First-principles data

At the harmonic phonons in HSE06 (with PBEsol+U's Born charges) level, Mg4W2O9 (space group C2/c) shows a HSE06-calculated single-axis √⟨u²⟩ of Mg at T = 298 K of 0.075 Å and a mean vibration frequency ⟨ω⟩ of magnesium atoms at the HSE06 level of 316 cm-1.
At the harmonic phonons in HSE06 (as a correction to r2SCAN's) level, Pt$_{3}$MgO$_{6}$ (space group C2/m, #12) shows a HSE06-calculated single-axis √⟨u²⟩ of Mg at T = 298 K of 0.077 Å and a mean vibration frequency ⟨ω⟩ of magnesium atoms at the HSE06 level of 341 cm-1.